DFT results

HfTiFe₂Ir₂Ga₂ (#115)
functional: HISS
calculated widest gap near the Fermi level: 1.771 eV
calculated gap between filled and empty levels: 1.771 eV

TiHf2NbO8 (Cmmm), (010) surface, 10.2 Å film
functional: HSE06
magnetic moment: 0.03 μB per atom

BaNd₂CoO₅ (#71), (100) facet, 3.7 Å slab
functional: PBEsol
mean distance to the nearest neighbour: 2.163 Å
distance between the film's outermost nuclei: 2.868 Å
shortest distance between two atoms: 1.969 Å

LaCe₂Sn₃Bi₆ (#12)
functional: PBEsol+SOC
remark: doubtful: it includes the strain energy of another functional's geometry
energy of mixing from LaSnBi2 and CeSnBi2 in the P4/mmm structure: -1.519 meV/atom